Computed values

Formula; Symmetry; Case; Method; Remark; Result
La2Si2O7 (lanthanum disilicate); C2/m, No. 12; nitrogen dopant on an oxygen site (N_O) (site 1 of 3), 1 in 21; WC; -; "cell spin magnetic moment 1 μ_B; maximum site-projected spin moment 0.823 μ_B"
Ba2ZrGeO6; Fm-3m, No. 225; neutral germanium monovacancy (V_Ge), 40-atom cell; r2SCAN+D3(BJ)-ATM; doubtful: the moment doesn't fit the electron count, so bands are partly filled on this k-mesh; "cell spin magnetic moment 3.333 μ_B; maximum site-projected spin moment 0.481 μ_B"
BeCu2SiTe4; I-42m; Mn substituting for Cu, 1 in 8; GGA-PBEsol; doubtful: the moment doesn't fit the electron count, so bands are partly filled on this k-mesh; "cell spin magnetic moment 4.372 μ_B; maximum site-projected spin moment 3.904 μ_B"
tetragonal zirconium oxysulfide; -; neutral zirconium monovacancy (V_Zr), 24-atom cell; r2SCAN+D3(BJ)-ATM; doubtful: the moment doesn't fit the electron count, so bands are partly filled on this k-mesh; "cell spin magnetic moment 0.741 μ_B; maximum site-projected spin moment 0.419 μ_B"
RuAl2; Fddd; Fe substituting for Al, 1 in 32; AK13; -; "cell spin magnetic moment 4.927 μ_B; maximum site-projected spin moment 3.295 μ_B"
Zr3TiO8; P-43m, No. 215; nitrogen dopant on an oxygen site (N_O) (4-fold site), 6.25% N; GGA-PBEsol; -; "cell spin magnetic moment 1 μ_B; maximum site-projected spin moment 0.410 μ_B"
ZnIn2S4 (zinc indium sulfide); -; cadmium dopant on an indium site (Cd_In) (4-fold site) in a sheet, 1 in 8; r2SCAN+rVV10; doubtful: the moment doesn't fit the electron count, so bands are partly filled on this k-mesh; "cell spin magnetic moment 0.556 μ_B; maximum site-projected spin moment 0.092 μ_B"
hexagonal gallium(III) sulfide; -; selenium dopant on a gallium site (Se_Ga) (site 1 of 2), 1 in 12; r²SCAN; -; "cell spin magnetic moment 1 μ_B; maximum site-projected spin moment 0.228 μ_B"
UCu5; F-43m, No. 216; neutral copper monovacancy (V_Cu) (16-fold site), 24-atom cell; PBEsol+SOC; doubtful: the cells may be in different spin or electronic states, so their differences needn't come from the stated change; cell spin magnetic moment 4.618 μ_B
Cs2KInCl6; Fm-3m, No. 225; mercury dopant on an indium site (Hg_In), 1 in 4; rMS-RPBEl; -; "cell spin magnetic moment 0.999 μ_B; maximum site-projected spin moment 0.146 μ_B"
HfPt6Cu; P4/mmm, No. 123; manganese dopant on a copper site (Mn_Cu), 1 in 4; HSE; doubtful; cell spin magnetic moment 5.408 μ_B
SnTeS4; Pmn21, No. 31; indium dopant on a tellurium site (In_Te), 1 in 4; r2SCAN+D3(BJ); doubtful: the moment doesn't fit the electron count, so bands are partly filled on this k-mesh; "cell spin magnetic moment 0.538 μ_B; maximum site-projected spin moment 0.064 μ_B"
YScN2; Pmm2, No. 25; neutral scandium monovacancy (V_Sc) (site 2 of 4), 32-atom cell; GGA-PBEsol; doubtful; "cell spin magnetic moment 0.368 μ_B; maximum site-projected spin moment 0.069 μ_B"
HfVO4; C2/m, No. 12; sulfur dopant on an oxygen site (S_O) (site 1 of 4), 1 in 24; r²SCAN; -; "cell spin magnetic moment 6 μ_B; maximum site-projected spin moment 0.809 μ_B"
Ga3AlAs2Sb2; Cmm2; neutral Al-on-As antisite, 32-atom cell; HSE; doubtful; "cell spin magnetic moment 0.250 μ_B; maximum site-projected spin moment 0.033 μ_B"
In2Si2O7 (indium disilicate); C2/m, No. 12; gallium dopant on a silicon site (Ga_Si), 1 in 8; r²SCAN; -; "cell spin magnetic moment 1 μ_B; maximum site-projected spin moment 0.370 μ_B"
Sc5Ir4Ga; P4/mmm, No. 123; neutral scandium-on-iridium antisite defect (Sc_Ir) (site 1 of 2), 40-atom cell; GGA-PBEsol; doubtful; cell spin magnetic moment 0.096 μ_B
Sn4PtS8Se2; P3m1, No. 156; antimony dopant on a tin site (Sb_Sn) (site 2 of 4), 8.33% Sb; HSE06+D3(BJ); doubtful; "cell spin magnetic moment 0.500 μ_B; maximum site-projected spin moment 0.089 μ_B"
Ba2RuAlO6; R-3m, No. 166; neutral barium monovacancy (V_Ba) (site 1 of 2), 40-atom cell; r²SCAN; "not the ground state; doubtful: two programs disagree under PBEsol"; cell spin magnetic moment 10 μ_B
double perovskite NaLa2RuO6; -; lithium dopant on a sodium site (Li_Na), 1 in 4; r2SCAN+D3(BJ)-ATM; not the ground state; "cell spin magnetic moment 12 μ_B; maximum site-projected spin moment 1.754 μ_B"
IrCoNiAl3; P3m1, No. 156; ruthenium dopant on a nickel site (Ru_Ni), 1 in 6; r²SCAN; doubtful; cell spin magnetic moment 6.918 μ_B
BaMn2As2O; P4/mmm, No. 123; neutral arsenic monovacancy (V_As), 24-atom cell; HSE03; -; "cell spin magnetic moment 0.000 μ_B; maximum site-projected spin moment 3.958 μ_B"
AlN; R3m; C substituting for N (site 2 of 5), 1 in 35; SCAN; -; "cell spin magnetic moment 1 μ_B; maximum site-projected spin moment 0.312 μ_B"
LiInP2O7 (lithium indium diphosphate); P21, No. 4; neutral interstitial lithium (Li_i), 44-atom cell; optB88-vdW; -; "cell spin magnetic moment 1 μ_B; maximum site-projected spin moment 0.431 μ_B"
FeVO4; Imma; neutral V vacancy, 24-atom cell; GGA-PBEsol; doubtful; "cell spin magnetic moment 0.004 μ_B; maximum site-projected spin moment 2.601 μ_B"
HfZr2Pt4Sb4; Fmm2, No. 42; cobalt dopant on a platinum site (Co_Pt), 1 in 12; r²SCAN; doubtful; "cell spin magnetic moment 0.291 μ_B; maximum site-projected spin moment 0.242 μ_B"
Fr4TiSe4; I-42m; neutral Ti vacancy, 36-atom cell; HSE; -; "cell spin magnetic moment 4 μ_B; maximum site-projected spin moment 0.865 μ_B"
shcherbinaite (vanadium pentoxide); -; lead dopant on a vanadium site (Pb_V), 1 in 8; GGA-PBEsol; -; "cell spin magnetic moment 1 μ_B; maximum site-projected spin moment 0.707 μ_B"
Ca2SiS4 (calcium thiosilicate); Fddd, No. 70; yttrium dopant on a calcium site (Y_Ca), 1 in 8; r²SCAN; doubtful: the moment doesn't fit the electron count, so bands are partly filled on this k-mesh; "cell spin magnetic moment 0.704 μ_B; maximum site-projected spin moment 0.165 μ_B"
MgZn6S7; R3m; neutral Zn vacancy (site 4 of 6), 42-atom cell; r²SCAN; doubtful: the moment doesn't fit the electron count, so bands are partly filled on this k-mesh; "cell spin magnetic moment 1.75 μ_B; maximum site-projected spin moment 0.264 μ_B"
FeSO4 (ferrous sulfate); Pmn21, No. 31; neutral oxygen monovacancy (V_O) (site 1 of 3), 24-atom cell; r2SCAN+rVV10; not the ground state; "cell spin magnetic moment 16 μ_B; maximum site-projected spin moment 3.597 μ_B"
Hf4ZrS5Se5; P3m1; I substituting for S (site 2 of 5), 1 in 15; rVV10; doubtful; "cell spin magnetic moment 0.477 μ_B; maximum site-projected spin moment 0.066 μ_B"